First-principles data

| Crystal | Symmetry | Functional | Conduction-band effective mass [m₀] |
|---|---|---|---|
| ordered MgPb2Se2.5Te0.5 | P3m1 | DFT (PBEsol) | 0.47 |
| Mg3Hg3Se2S4 | Cm | DFT-LDA | 0.10 |
| Ga3Al2As4Sb | Imm2 | SOGGA11 | 0.10 |
| Y3In3Bi2O14 | C2 | DFT (PBEsol) | 0.27 |
| AgAl3As2Te2 | P-4m2 | DFT (PBEsol) | 0.38 |
| BeHgCd2S4 | R3m | r2SCAN+rVV10+SOC | 0.16 |
| Mg6HfO8 | Fm-3m | HLE16 | 0.44 |
| CdGa4Sb4Se | R3m | DFT (r2SCAN) | 0.03 |
| ordered CsK0.5Rb0.5Se0.5S0.5 | I2_12_12_1 | DFT (PBEsol) | 0.33 |
| CaZnGeS4 | I-4 | DFT (r2SCAN) | 0.52 |
| ordered ZnS0.25Se0.25Te0.5 | I-42m | hybrid DFT (HSE06) | 0.15 |
| ordered InAs0.8Sb0.2 | R3m | MGGAC | 0.05 |